Computed values

orthorhombic MoGeO₄(010) (Cmmm, #65), slab thickness = 6.7 Å / DFT-PBE (remark: not the ground state) / E_surf: 0.7 J/m2
tetragonal AIS(110), slab thickness = 8.2 Å / PET-OMAD-S (machine-learned potential) / E_surf: 0.4 J/m2
MnP-type PdGe (Pnma), (010) surface, 3.6 Å film / DFT-PBEsol / E_surf: 1.2 J/m2
orthorhombic WNb(100) (Cmmm, #65), slab thickness = 9.6 Å / PW91 (remark: doubtful: it includes the strain energy of another functional's geometry) / E_surf: 3.3 J/m2
hexagonal PbTi₃(0001) (P6₃/mmc, #194), slab thickness = 4.7 Å / SevenNet-0 (machine-learned potential) / E_surf: 1.1 J/m2
orthorhombic Al₂Lu₂GeSi(100) (Imm2, #44), slab thickness = 4.0 Å / DFT-PBEsol / E_surf: 1.2 J/m2
Fe3CoPtNi (P3m1), (11-20) surface, 7.9 Å film / PET-OMat-S (machine-learned potential) / E_surf: 2.0 J/m2
monoclinic Pb₂SeTe(100) (C2/m, #12), slab thickness = 7.2 Å / MACE-MPA-0 (machine-learned potential) / E_surf: 0.3 J/m2
zinc blende aluminum nitride(110), slab thickness = 15.5 Å / DFT-PBEsol / E_surf: 2.4 J/m2
rhombohedral In₅P₂As₃(112̄0) (R3m, #160), slab thickness = 4.3 Å / PET-MAD-S 1.6+D3(BJ) (machine-learned potential) / E_surf: 0.6 J/m2
ScNbSiGe (Pmc21), (010) surface, 15.5 Å film / DFT-PBE (remark: doubtful: it includes the strain energy of another functional's geometry) / E_surf: 2.0 J/m2
orthorhombic Cu₂Co₃(001) (Immm, #71), slab thickness = 6.3 Å / MEAM (force field) / E_surf: 1.5 J/m2
orthorhombic GeSiO₄(010) (Cmmm, #65), slab thickness = 12.4 Å / SevenNet-0 (machine-learned potential) / E_surf: 0.9 J/m2
MnP-type PdSi (Pnma), (100) surface, 8.4 Å film / PET-OMat-S (machine-learned potential) / E_surf: 1.4 J/m2
FeAl (Pm-3m), (110) surface, 8.1 Å film / PET-OMat-S (machine-learned potential) / E_surf: 1.8 J/m2
trigonal Ti₂HfN₃(101̄0) (P3̄m1, #164), slab thickness = 5.3 Å / SevenNet-l3i5 (machine-learned potential) / E_surf: 2.4 J/m2
TiVGeSi3 (C2), (100) surface, 4.1 Å film / DFT-PBEsol / E_surf: 1.8 J/m2
monoclinic sodium azide(100), slab thickness = 11.8 Å / MACE-MPA-0 (machine-learned potential) (remark: doubtful) / E_surf: 0.3 J/m2
orthorhombic CuPt₂Co(110) (Pmmm, #47), slab thickness = 4.3 Å / revPBE (remark: doubtful: it includes the strain energy of another functional's geometry) / E_surf: 1.7 J/m2
hieratite (potassium fluorosilicate), (110) slab, slab thickness = 8.6 Å / PET-OMAD-S (machine-learned potential) / E_surf: 0.2 J/m2
alpha-quartz silicon dioxide(0001), slab thickness = 16.4 Å / MACE-MPA-0 (machine-learned potential) / E_surf: 2.2 J/m2 [experimental value: SiO2 (quartz, P3121): mean surface energy = 0.78 J/m² (powder)]
monoclinic SnSi₂N₄(010) (P2₁/m, #11), slab thickness = 7.6 Å / DFT-PBEsol / E_surf: 2.1 J/m2
monoclinic HfTiO₄ (hafnium titanate) (C2/m, #12), (001) slab, slab thickness = 13.1 Å / DFT-r2SCAN / E_surf: 0.7 J/m2
Au4Al (R-3m), (10-11) surface, 7.7 Å film / DFT-PBEsol / E_surf: 1.0 J/m2